DFT results

Mg2Ni2Ga3 (C2/m) / PET-OMat-S (machine-learned potential) / isotropic shear modulus μ (Hill approximation): 43.16 GPa / VRH Young's modulus: 110.4 GPa / ν_VRH: 0.279 / longitudinal acoustic velocity (polycrystalline average): 4.981 km s⁻¹ / polycrystalline transverse sound velocity: 2.759 km s⁻¹ / Debye temperature ΘD from the average sound velocity: 365.5 K
GaMo3C2 (#194) / PET-OMat-S (machine-learned potential) / isotropic shear modulus μ (Hill approximation): 100.7 GPa / VRH Young's modulus: 258.8 GPa / single-crystal elastic constant C11: 314.1 GPa / single-crystal elastic constant C12: 112.0 GPa / single-crystal elastic constant C13: 162.7 GPa / single-crystal elastic constant C33: 304.1 GPa
InTa2 (#139) / PET-OMat-S (machine-learned potential) / isotropic shear modulus μ (Hill approximation): 70.78 GPa / VRH Young's modulus: 182.8 GPa / single-crystal elastic constant C11: 217.7 GPa / single-crystal elastic constant C12: 162.4 GPa / single-crystal elastic constant C13: 95.22 GPa / single-crystal elastic constant C33: 192.7 GPa
Rh5Ir3 (#123) / SevenNet-l3i5 (machine-learned potential) / isotropic shear modulus μ (Hill approximation): 99.47 GPa / VRH Young's modulus: 267.6 GPa / single-crystal elastic constant C11: 453.9 GPa / single-crystal elastic constant C12: 167.1 GPa / single-crystal elastic constant C13: 245.7 GPa / single-crystal elastic constant C33: 364.5 GPa
Lu2PrMg5 (#139) / PET-OMat-S (machine-learned potential) / isotropic shear modulus μ (Hill approximation): 20.87 GPa / VRH Young's modulus: 53.12 GPa / single-crystal elastic constant C11: 80.52 GPa / single-crystal elastic constant C12: 1.02 GPa / single-crystal elastic constant C13: 34.16 GPa / single-crystal elastic constant C33: 51.34 GPa
Cu3Co3Fe2 (#115) / EAM (force field) / isotropic shear modulus μ (Hill approximation): 49.75 GPa / VRH Young's modulus: 132.2 GPa / single-crystal elastic constant C11: 156.4 GPa / single-crystal elastic constant C12: 113.2 GPa / single-crystal elastic constant C13: 115.7 GPa / single-crystal elastic constant C33: 154.2 GPa
molybdenum dioxide (MoO2) (#160) / MACE-MPA-0+D3(BJ) (machine-learned potential) / isotropic shear modulus μ (Hill approximation): 28.51 GPa / VRH Young's modulus: 69.98 GPa / single-crystal elastic constant C11: 206.6 GPa / single-crystal elastic constant C12: 84.11 GPa / single-crystal elastic constant C13: -11.57 GPa / single-crystal elastic constant C33: 32.00 GPa
fluorite titanium dioxide / Buckingham (force field) / isotropic shear modulus μ (Hill approximation): 121.6 GPa / VRH Young's modulus: 317.1 GPa / ΔE (vs. Pbcn phase): 181.9 meV per atom / ν_VRH: 0.304 [measured: TiO2 (phase not stated): Young's modulus = 290 GPa (ceramic); TiO2 (rutile, P42/mnm): shear modulus = 110 GPa (298 K), Poisson's ratio = 0.27 (ceramic, fully dense)]